DFT results

rev-vdW-DF2 run on Al(CH3)3 adsorbed on Ru(0001) precovered with 5.9 CH3 per nm², 1.02 nm² cell (remark: this method missed its lab check on clean surfaces; the layer rearranges into a higher form than its reference, and a lower one may exist; an adsorbed state may be short-lived) finished: change in adsorption energy relative to the clean surface (positive = weaker binding) = 0.72 eV
transition-state theory on rev-vdW-DF2//r2SCAN+rVV10 run on methylated amorphous SiO2 (a model of SiOCH), with 2.8 Si-CH3 and 1.4 OH per nm², carrying the product of C-H* + RuO4 → C-(RuO4·H)*, reaction RuO2(OH)(μ-O)* + H2 → RuHO(OH)2(μ-O)*, A = 1.45 nm², P = 10 Pa (remark: not checked against measurements; one patch of a glass that a learned potential made; the slab may have a lower form) finished: Arrhenius parameter E_a for the rate constant from the adsorbed state at 250 °C = 1.10 eV, log10 of the forward rate constant from the adsorbed state (s⁻¹) at 250 °C = 0.0, lg(k_rev/s⁻¹), T = 250 °C = -2.4, log10(r_fwd / s⁻¹) per site at 250 °C, reverse reaction neglected = -8.3
ωB97M(2)//PBE0-D3(BJ) run on the gas-phase reaction RhBr3 → RhBr2 + Br (remark: not checked against measurements; a ground state's spin is unsure) finished: bond-breaking enthalpy at 298 K = 194.0 kJ/mol
r2SCAN+rVV10 run on w-AlN:In with In at 16.7% of cation sites, located in every other (0001) cation plane, σ = 0, Al40In8N48 supercell finished: effective number of nearest neighbors of Al = 4.0, mean bond length around Al = 1.902 Å, effective number of nearest neighbors of In = 4.0, mean bond length around In = 2.104 Å, effective number of nearest neighbors of N = 3.8, mean bond length around N = 1.919 Å
ωB97M-V//ωB97X-D3(BJ) run on gas-phase dissociation Sn(nBu)Cl2⁻ → SnCl2 + nBu⁻ (remark: not checked against measurements) finished: D(0 K) = 4.04 eV
r2SCAN+rVV10//rev-vdW-DF2 run on the reaction Ta(NH)Cl5* → Ta(NH)Cl4* + Cl* on N-terminated ε-TaN(10-11) (remark: the same calculation in rev-vdW-DF2 missed its lab check) finished: activation barrier relative to the adsorbed reactant = 0.04 eV
ωB97M-V//ωB97X-D3(BJ) run on gaseous HfF4(PMe3), name: tetrafluoro(trimethylphosphine)hafnium finished: P 3p component of the MO emptied upon vertical ionization = 52 %, C 2p component of the MO emptied upon vertical ionization = 10 %, F 2p component of the MO emptied upon vertical ionization = 10 %, H 1s component of the MO emptied upon vertical ionization = 10 %, P 3s component of the MO emptied upon vertical ionization = 7 %, Hf 5d component of the MO emptied upon vertical ionization = 4 %
r2SCAN+rVV10 with spin–orbit coupling run on Y substituting for Mo in free-standing monolayer 2H-MoSe2 (remark: such values missed their lab check) finished: ε(1+/0) − E_v = -0.29 eV, E_c − ε(1+/0) = 1.75 eV, defect level ε(+1/0) with respect to the vacuum level = -5.77 eV
RPBE//r2SCAN+rVV10 run on GaAs(100)-(2×2), ending in As dimers with one H each, etch step *AsH + HF(g) → F (on 2 Ga) + *AsH-H (HF splitting its H-F bond), in-plane supercell area: 1.28 nm2 (remark: not checked against measurements) finished: pre-reaction adsorption energy, negative for a bound state = -0.06 eV, reaction energy relative to the separated reactants = -0.09 eV
rev-vdW-DF2 run on surface reaction Mo(CH2CHCHCH2)* + O* ⟶ Mo(CH2CHCCH2)* + OH* on the Mo(110) slab (remark: this method missed its lab check) finished: ΔE‡ from the separately adsorbed reactants = 1.78 eV
transition-state theory on rev-vdW-DF2 with r2SCAN+rVV10's prefactor run on a single Ir adatom on Si(111), with one F on each top Si atom (remark: the same calculation in r2SCAN+rVV10 missed its lab check on barriers; it lies within the top layers, so is no ordinary adatom; an idealized termination) finished: site-to-site jump frequency per path along the easiest direction at 25 °C = 3.4e-20 s⁻¹, site-to-site jump frequency per path along the easiest direction at 100 °C = 8e-14 s⁻¹, site-to-site jump frequency per path along the easiest direction at 250 °C = 1.5e-06 s⁻¹, site-to-site jump frequency per path along the easiest direction at 400 °C = 0.016 s⁻¹
r2SCAN+rVV10 run on Y,Ta-codoped polar orthorhombic HfO2 (Pca2₁) with 6.25% Y and 6.25% Ta on the cation sites, zero stress, single Hf28Y2Ta2O64 SQS, single domain, axis 1 ∥ long axis, axis 3 ∥ P (fluorite reference) (remark: not checked against measurements) finished: elastic constant C44 = 96 GPa, elastic constant C55 = 96 GPa, elastic constant C66 = 137 GPa
r²SCAN run on In-Ga-O in the amorphous phase (In:Ga at. ratio 1:2), O atom (bonded to 3 Ga; 3.81 Å from the defect) (the higher in coupling of 2 such) at an O vacancy holding two H (charge 0; as two H on metals; the missing O was bonded to 4 Ga; nearest metals Ga at 1.6 Å, Ga at 2.1 Å, Ga at 2.3 Å, Ga at 2.3 Å and Ga at 3.2 Å) (remark: such values missed their lab check; a learned potential made the glass) finished: C_Q (e²qQ/h) of ¹⁷O = 5.74 MHz, quadrupolar asymmetry parameter η_Q = 0.55
LC-ωPBE-D3(BJ)/SMD//B3LYP-D4 with no outer waters run on aqueous conversion of [Sb(C3H2O4)(OH)2(H2O)]⁻ (seesaw, singlet, ligand bound by 1 carboxyl O) to [Sb(C3H2O4)(OH)2]⁻ (seesaw, singlet, ligand bound by 2 carboxyl O), balanced by liquid water; ligand, in any protonation state: malonate (remark: not checked against measurements) finished: Gibbs energy change under standard-state conditions at 25 °C = -14.2 kJ/mol
binary-encounter-Bethe (BEB) theory on Hartree-Fock orbitals with an ωB97M-V threshold run on gaseous Nb(NtBu)F, name: (tert-butylimido)fluoroniobium (remark: not checked against measurements; Hartree-Fock's electronic state may differ from DFT's) finished: ⟨σ_ion v⟩ for Maxwellian electrons at kT_e = 2 eV = 8.4e-16 m³/s, ⟨σ_ion v⟩ for Maxwellian electrons at kT_e = 3 eV = 4.9e-15 m³/s, ⟨σ_ion v⟩ for Maxwellian electrons at kT_e = 5 eV = 2.6e-14 m³/s, ⟨σ_ion v⟩ for Maxwellian electrons at kT_e = 10 eV = 1.3e-13 m³/s
PBEsol run on Al (Fm-3m), F interstitial at the 60° 1/2⟨110⟩ dislocation, Burgers vector b = 1/2⟨110⟩, ξ = ⟨110⟩, glide on (111), linear defect density of 1 per 8.5 Å (remark: the same calculation in r2SCAN missed its lab check) finished: segregation energy to the dislocation, sign chosen so that positive means attraction = 0.54 eV
r2SCAN+rVV10 run on amorphous Al2O3 with 7.2 OH per nm², reaction C5H9O2* + H2 → tBuCOOH + H* at a full inhibitor layer of pivalic acid (bound by tBuCOOH + OH* → C5H9O2* + H2O; 3.6 per nm²), 1.11 nm² cell (remark: this method missed its lab check on layers' densities and losses; a higher saddle may lie on the way; one patch of a glass that a learned potential made; the slab has a lower form) finished: E_TS − E_IS, with the adsorbed state as initial state (IS) = 1.18 eV, E_TS − E(separated reactants) = 1.14 eV
LDA on r2SCAN+rVV10 geometries run on wurtzite-phase Zn0.67Mg0.33O(0001) layer between two aluminum (111) contacts held at the same potential, 8 cation planes thick, ordered alloy with zigzag chains of the rarer cation, fcc Al strained to fit the film, single domain (remark: the same calculation in HSE06 missed its lab check; an electrode reconstructed; an interface reacted; carriers spilled into the film in r2SCAN+rVV10, so barriers and fields reflect a pinned band edge, not the interface) finished: n-type Schottky barrier with polarisation pointing away from the interface = -0.47 eV, conduction-band offset from the electrode Fermi level (P toward the interface) = -0.50 eV, hole barrier height for polarization directed away from the interface = 2.12 eV, hole Schottky barrier height with polarization pointing toward the interface = 2.15 eV
scalar-relativistic r2SCAN run on neutral Li atom interacting with a neutral Ar atom in vacuum, lowest-energy spin-unrestricted solution found finished: ⟨S²⟩ value at R = 2 Å = 0.75, ⟨S²⟩ value at R = 2.2 Å = 0.75, ⟨S²⟩ value at R = 2.4 Å = 0.75, ⟨S²⟩ value at R = 2.6 Å = 0.75, ⟨S²⟩ value at R = 2.8 Å = 0.75, ⟨S²⟩ value at R = 3 Å = 0.75
r2SCAN + transition-state theory with a kT/h prefactor run on three-coordinated Si defect (2 × N, 1 × O neighbors) near the interface of Si(001) with Si4O5N2, 1.9 Å into the amorphous Si4O5N2 from interface 1, total charge 0, reaction: Si-H + H′2 → Si-H′ + HH′ (remark: one path at one site in one model; not checked against measurements) finished: log10 of the ZPE-corrected forward rate constant in s⁻¹ at 125 °C = -22.4, log10 of the ZPE-corrected forward rate constant in s⁻¹ at 400 °C = -7.8, base-10 logarithm of the reverse rate constant (s⁻¹) including zero-point energy at 125 °C = -22.9, base-10 logarithm of the reverse rate constant (s⁻¹) including zero-point energy at 400 °C = -8.0
r²SCAN run on C (Fd-3m), Br migration by the interstitial mechanism, path: the lowest for long-range travel, charge -1 (remark: depends on the cell's size) finished: migration barrier = 5.94 eV
r²SCAN run on amorphous indium gallium zinc oxide with an atomic ratio of In:Ga:Zn = 5:1:3, In atom (bonded to 6 O; 3.72 Å from the defect) at an O vacancy holding two H (charge 0; as two H on metals; the missing O was bonded to 3 In and 1 Zn; nearest metals In at 1.9 Å, In at 2.5 Å, In at 2.5 Å, Zn at 2.6 Å and In at 3.6 Å) (remark: such values missed their lab check, which had only other elements; a learned potential made the glass) finished: indium-115 quadrupolar coupling C_Q = -57 MHz, quadrupolar asymmetry parameter η_Q = 0.84
HSE06 ΔSCF on r2SCAN+rVV10 geometries run on AlN(0001) with 0.75 F per top-layer Al atom, Cl atom (bonded to Al of the surface; accepting an H bond from F) of reacted HCl (split into Cl (on Al) and H (on F)), surface concentration Γ = 1.00 nm⁻² (remark: not checked against measurements; the slab has an unscreened polarization field; other products may be lower) finished: E_B(Cl 2p3/2) − E_B(Cl 2p3/2, Cl bonded to H in HCl gas) = -1.71 eV
r2SCAN with HSE06 band edges run on ZrSiO4 (I41/amd), Ti on Zr's site (remark: less sure for a partly filled d or f shell; the carriers may be the host's own; a charge may not be stable; the host's gap may be too narrow; this method missed its lab check) finished: ε(1-/2-) − E_v = 6.10 eV, E_c − ε(1-/2-) = 0.34 eV